Calculated properties

Cs2CuAsBr6 (Fm-3m) was studied in GGA-PBE (remark: doubtful: the gap is so narrow that the bands may be inverted), where its electron effective mass m* equals 0.25 m_0.
ordered AlAs0.5Sb0.5 (R3m) was studied in GGA-PBEsol, where its electron effective mass m* equals 0.10 m_0.
orthorhombic tridymite (silicon(IV) oxide) (C222_1) (+0.5% uniaxial strain parallel to [100]) was studied in r²SCAN, where its electron effective mass m* equals 0.55 m_0. As measured, SiO2 (amorphous) has an electron mass of 0.5 m_e (film, tunnelling effective mass, thermally grown thin oxide, Fowler-Nordheim tunnelling).
indium orthoniobate (P-4m2) was studied in GGA-PBEsol, where its electron effective mass m* equals 0.68 m_0.
Within GGA-PBE, LaScO3 (P3m1) is found to have an electron effective mass m* of 1.04 m_0.
Al3B5N8 (Amm2) (at 2 GPa) was studied in rev-vdW-DF2, where its electron effective mass m* equals 0.54 m_0.
Within GGA-PBE, Al3As2InP2 (Pmm2) (-1.6% uniaxial strain parallel to [100]) is found to have an electron effective mass m* of 0.31 m_0.
Within r²SCAN, HfZrTiSiO8 (P2) (-2% biaxial strain in the (100) plane) (remark: doubtful) is found to have an electron effective mass m* of 1.11 m_0.